Computed values

compound & case & method & remark & log10 of the desorption rate constant in s⁻¹ (200 °C) & log10 of the desorption rate constant in s⁻¹ (300 °C) & log10 of the desorption rate constant in s⁻¹ (400 °C) \\
\hline
AlH2(N(CH3)2) adsorbed on Al-terminated D023-ZrAl3(110) & - & detailed balance with unit sticking on rev-vdW-DF2 & this method missed its lab check on binding energies & -8.1 & -3.5 & -0.4 \\
C$_{6}$H$_{6}$/Ti$_{5}$Si$_{3}$(0001) with mixed Si/Ti termination & - & detailed balance with unit sticking on optB88-vdW//rev-vdW-DF2 & the same calculation in rev-vdW-DF2 missed its lab check on binding energies; the program warned about an electronic state & -2.3 & 1.0 & 3.3 \\
CH$_{3}$C(CH$_{2}$)CH$_{3}$(ads) on Ni(111) & - & detailed balance with unit sticking on optB88-vdW//rev-vdW-DF2 & the same calculation in rev-vdW-DF2 missed its lab check on binding energies & 6.3 & 8.3 & 9.6 \\
AlHCl$_{2}$ adsorbed on Al/Cu-terminated θ-CuAl$_{2}$(101) & - & detailed balance with unit sticking on optB88-vdW//rev-vdW-DF2 & the same calculation in rev-vdW-DF2 missed its lab check on binding energies & 2.3 & 4.8 & 6.5 \\
Al(CH$_{3}$CH(CH$_{2}$)CH$_{3}$)Cl$_{2}$ on the Al-terminated NiAl(100) surface & - & detailed balance with unit sticking on optB88-vdW//rev-vdW-DF2 & the same calculation in rev-vdW-DF2 missed its lab check on binding energies & -11.2 & -6.1 & -2.6 \\
SiClI3 adsorbed on Mo/Si-terminated tetragonal MoSi2(110) & - & detailed balance with unit sticking on r²SCAN+rVV10//rev-vdW-DF2 & the same calculation in rev-vdW-DF2 missed its lab check on binding energies & -13.9 & -8.5 & -4.7 \\
AlH$_{3}$/RuAl(110) with mixed Al/Ru termination & - & detailed balance with unit sticking on optB88-vdW//rev-vdW-DF2 & the same calculation in rev-vdW-DF2 missed its lab check on binding energies & -22.8 & -16.1 & -11.4 \\
CHD* on Pt(111) & chd: 1,3-cyclohexadiene & detailed balance with unit sticking on rev-vdW-DF2 & this method missed its lab check on binding energies & -6.7 & -2.3 & 0.8 \\
C$_{2}$H$_{4}$(ads) on Ir(100) & - & detailed balance with unit sticking on r²SCAN+rVV10//rev-vdW-DF2 & the same calculation in rev-vdW-DF2 missed its lab check on binding energies & -3.2 & 0.2 & 2.6 \\
Al(CH3CH(CH2)CH3)2(Me-amd) adsorbed on Al/Cu-terminated η2-CuAl(001) (axes b < c < a) & Me-amd: N,N'-dimethylacetamidinate & detailed balance with unit sticking on rev-vdW-DF2 & this method missed its lab check on binding energies; some starts fell apart, so it may be short-lived & 1.1 & 4.8 & 7.3 \\
CH$_{4}$ surface species on ScSi(010) with Sc and Si in the topmost layer (axis lengths c < a < b) & - & detailed balance with unit sticking on r²SCAN+rVV10//rev-vdW-DF2 & the same calculation in rev-vdW-DF2 missed its lab check on binding energies & 10.8 & 11.1 & 11.4 \\
PH$_{3}$ adsorbed on the Al-terminated Ni$_{2}$Al$_{3}$(10-11) surface & - & detailed balance with unit sticking on RPBE//rev-vdW-DF2 & the same calculation in rev-vdW-DF2 missed its lab check on binding energies & 12.1 & 12.5 & 12.8 \\